{"compound": "BeOs2Si", "space_group": "No. 225", "system": "(1 1 0)-oriented surface, thickness t = 8.1 Å", "method": "MACE-MPA-0 (machine-learned potential)", "γ_surf [J m-2]": 2.20}
{"compound": "IrCoSi2", "space_group": "No. 4", "system": "(1 0 0)-oriented surface, thickness t = 13.7 Å", "method": "vdW-DF", "remark": "doubtful: it includes the strain energy of another functional's geometry", "γ_surf [J m-2]": 1.92}
{"compound": "rocksalt yttrium(III) nitride", "space_group": "No. 225", "system": "(0 0 1)-oriented surface, thickness t = 7.3 Å", "method": "LAK", "remark": "doubtful: it includes the strain energy of another functional's geometry", "γ_surf [J m-2]": 1.07}
{"compound": "InAlN2", "space_group": "No. 33", "system": "(1 0 0)-oriented surface, thickness t = 8.6 Å", "method": "DFT (PBEsol)", "γ_surf [J m-2]": 1.76}
{"compound": "Hf3TiCN3", "space_group": "No. 99", "system": "(1 1 0)-oriented surface, thickness t = 4.5 Å", "method": "DFT (PBE)", "γ_surf [J m-2]": 1.54}
{"compound": "ditantalum pentoxide", "space_group": "No. 59", "system": "(0 1 0)-oriented surface, thickness t = 6.5 Å", "method": "DFT (PBEsol)", "γ_surf [J m-2]": 0.78}
{"compound": "InSc2BN4", "space_group": "Cm", "system": "(010) surface, 3.4 Å film", "method": "DFT (PBEsol)", "remark": "doubtful: the cells may differ in a second way, such as a distortion that only some of them made, so their differences needn't come from the stated change", "γ_surf [J m-2]": 0.59}
{"compound": "TiSnSe4", "space_group": "No. 74", "system": "(1 1 0)-oriented surface, thickness t = 5.2 Å", "method": "DFT (PBEsol)", "γ_surf [J m-2]": 0.30}
{"compound": "PtCoO2 delafossite", "system": "(11-20)-oriented surface, thickness t = 7.0 Å", "method": "SevenNet-0 (machine-learned potential)", "γ_surf [J m-2]": 0.59}
{"compound": "TiTa2NbC4", "space_group": "No. 160", "system": "(11-20)-oriented surface, thickness t = 4.7 Å", "method": "DFT (PBE)", "γ_surf [J m-2]": 3.45}
{"compound": "AlCu", "space_group": "No. 166", "system": "(10-11)-oriented surface, thickness t = 7.2 Å", "method": "MACE-MPA-0 (machine-learned potential)", "γ_surf [J m-2]": 0.95}
{"compound": "Hf3Ge2", "space_group": "P4/mbm", "system": "(100) surface, 3.5 Å film", "method": "r2SCAN meta-GGA", "remark": "doubtful: it includes the strain energy of another functional's geometry", "γ_surf [J m-2]": 2.33}
{"compound": "MgCdSe2", "space_group": "Pmn21", "system": "(010) surface, 8.5 Å film", "method": "PBEsol+D3(BJ)", "remark": "doubtful: it includes the strain energy of another functional's geometry", "γ_surf [J m-2]": 0.60}
{"compound": "WC-type NbN", "space_group": "P-6m2", "system": "(11-20) surface, 5.9 Å film", "method": "PET-OMAD-S (machine-learned potential)", "γ_surf [J m-2]": 2.78}
{"compound": "GaAlNP", "space_group": "No. 156", "system": "(11-20)-oriented surface, thickness t = 7.0 Å", "method": "DFT (PBEsol)", "γ_surf [J m-2]": 0.46}
{"compound": "barium hydride chloride", "space_group": "No. 129", "system": "(1 0 0)-oriented surface, thickness t = 11.1 Å", "method": "rSCAN", "remark": "doubtful: it includes the strain energy of another functional's geometry", "γ_surf [J m-2]": 0.49}